Computed values

Compound  Symmetry  System  Theory  Result
In4NP2Sb  P3m1  P3m1 order with 40% unlike pairs  hybrid DFT (HSE06)  calculated band gap E_g 0.00 eV
AlIn₂BN₄  Pm  -  MACE-MPA-0 (machine-learned potential)  formation energy -0.33 eV atom⁻¹
C6H18Cr2N12  R-3  +1.6% uniaxial strain along [1-100]  SOGGA11  maximum site-projected spin moment 2.881 μB
Ca2UP2O10  C2/m  -  HISS  calculated band gap E_g 5.34 eV